Simulation summary

amorphous ternary oxide containing indium and gallium in a mole ratio of 1 to 5, hydroxyl's O at interstitial H (charge +1)
functional: r2SCAN with a full core hole
remark: such values missed their lab check; a learned potential made the glass; some sites include a lasting rearrangement of the glass
shift of the centroid of the O K-edge absorption (relative to the same atom without the defect, mean over the 9 sites where it's bonded to 1 In and 1 Ga): 0.93 eV
shift of the centroid of the O K-edge absorption (relative to the same atom without the defect, mean over the 4 sites where it's bonded to 1 In and 2 Ga): 0.82 eV

amorphous ternary oxide containing indium and gallium in a mole ratio of 1 to 2, hydroxyl's O at interstitial H (charge +1)
functional: r2SCAN with half a core hole
remark: such values missed their lab check; a learned potential made the glass; some sites aren't minima in HSE06; some sites include a lasting rearrangement of the glass
shift of the centroid of the O K-edge absorption (relative to the same atom without the defect, mean over the 10 sites where it's bonded to 1 In and 1 Ga): 1.43 eV
shift of the centroid of the O K-edge absorption (relative to the same atom without the defect, mean over the 4 sites where it's bonded to 1 In and 2 Ga): 1.28 eV